Calculated properties

Si-terminated fluorite-type NiSi2(111) with one Ru adatom per surface cell, as-cut spacing of 0.78 Å from the top layer to the (Ni) layer below, A = 151 Å² per surface cell
functional: LAK + Boltzmann transport
remark: the same calculation in r2SCAN missed its lab check on pure metals
degree of diffuse electron scattering, 1 - p (0 when purely specular): 0.577
slope of film resistivity versus inverse thickness per surface, thick-film limit: 18.07 μΩ cm nm
diffuse scattering cross-section per defect, σ_diff: 10.0 Å²
Δ(ρt) relative to the clean surface, per defect per nm²: 3.14 μΩ cm nm

clean InAs(110) surface, reaction Al (adatom) + In (top layer) → Al (top layer) + In (adatom) (an adatom's exchange into the top layer), surface cell area 1.57 nm²
functional: transition-state theory on rev-vdW-DF2//r2SCAN+rVV10
remark: not checked against measurements; its electronic state is in doubt
log k (base 10, s⁻¹), 400 °C: 8.2
log k (base 10, s⁻¹), 550 °C: 9.0
log k (base 10, s⁻¹), 700 °C: 9.6

V_O defect in amorphous In-Ga oxide, In/Ga = 1/2, realization no. 1 of the 180-atom cell
functional: HSE06 (relaxed in HSE06) + transition-state theory with r2SCAN prefactors
remark: a learned potential made the glass; not checked against measurements; a lower path may be missing
effective activation energy of defect diffusion, charge state +2, 100 to 400 °C: 1.31 eV
log10 D_0 (cm²/s), q = +2, 100–400 °C: -0.2

rock-salt TiC(001) / bcc W(110) junction, bottom-to-top order, 5:7 surface-cell match, maximum strain 1.8%, 9° twist between close-packed rows of successive crystals
functional: DFT (r2SCAN)
remark: an idealized interface
interlayer spacing (between the lower TiC and the upper W): 2.15 Å
d_min(C–W) across the lower TiC/upper W interface: 2.11 Å
d_min(Ti–W) across the lower TiC/upper W interface: 2.62 Å

Al-substituted polar orthorhombic ZrO2 with Al on 6.25% of cation sites and 1.56% of the O sites vacant to compensate it, (001) film, biaxial strain ε = -3%, one quasi-random cation arrangement in a Zr30Al2O63 cell
functional: r2SCAN+rVV10
remark: not checked against measurements
computed band gap (counting any defect levels): 4.07 eV

an intermediate of the gas-phase ligand exchange RhCl3 + BH3 → RhHCl2 + BH2Cl, singlet, with both the old and the new bonds
functional: PW6B95-D3(BJ)//ωB97X-D3(BJ)
remark: not checked against measurements; a ground state's spin is unsure
relative enthalpy at 298 K (vs. separated reactants): -137.2 kJ/mol

Si0.5Ge0.5(100)-(2×1) with the single dangling bond of every dimer atom passivated by H, band of the rock of CH3 bonded to N (mixed with the antisymmetric deformation of CH3 bonded to N; the highest in wavenumber of 3 such; 3 modes per cell) at the reacting site after the step Si-H* + Hf(NMe2)4 → Si-Hf(NMe2)3* + HNMe2, 1.2 nm² supercell
functional: DFT (PBEsol)
remark: not checked against measurements; one random arrangement of the alloy; the product may have lower forms; rough, from few k-points
IR intensity per cell summed over both in-plane directions: 150 km/mol

unmodified TiN (100) surface, ordered monolayer of the carboxylic acid C7H6O2 (R-COOH → RCOO* + ½ H2, R = phenyl), 3.74 molecules per square nanometre, with 1 in the computational cell
functional: BEEF-vdW on rev-vdW-DF2 geometries
remark: not checked against measurements
reaction energy per molecule relative to the uncoated surface and gas-phase molecules (negative = favorable): -2.34 eV
work function Φ of the uncoated substrate: 3.15 eV

the reaction CH3CH2CH2* → CH3CH2CH* + H* on Ir(111)
functional: r2SCAN+rVV10//rev-vdW-DF2
remark: the same calculation in rev-vdW-DF2 missed its lab check
activation energy from the adsorbed reactant: 0.20 eV

gas-phase dissociative ionization e⁻ + nPrNH2 → nPr + NH2⁺ + 2 e⁻, parent molecule: propylamine
functional: CCSD(T)//ωB97X-D3(BJ)
E_th (thermochemical, 0 K): 14.71 eV

ALD surface step Al(CH3CH(CH2)CH3)F2* → AlF2* + CH3CH(CH2)CH3* on the Al/Ir-terminated IrAl(110) slab
functional: optB88-vdW//rev-vdW-DF2
remark: this method puts whole depositions too far uphill
surface reaction energy ΔE, each adsorbate in its own cell: -0.02 eV

reaction NH3* + F* → NH2* + HF* on Mo(321) precovered with 7.2 F per nm², 1.11 nm² surface supercell
functional: RPBE//rev-vdW-DF2
remark: not checked against measurements; an adsorbed state may be short-lived
surface reaction energy ΔE, each adsorbate in its own cell: 0.97 eV